Calculated properties

Task: estimate the HSE06 on r2SCAN geometries result for an O atom (bonded to 1 In and 2 Ga; 3.84 Å from the defect) at interstitial H (charge +1; as a hydroxyl; nearest metals Zn at 2.5 Å, Ga at 2.7 Å, In at 2.8 Å, Zn at 2.9 Å and Zn at 3.0 Å) in low-density a-InGaZnO4 (ρ = 5.53 g/cm³) (remark: such values missed their lab check; a learned potential made the glass).
Answer: quadrupole coupling C_Q of ¹⁷O 5.62 MHz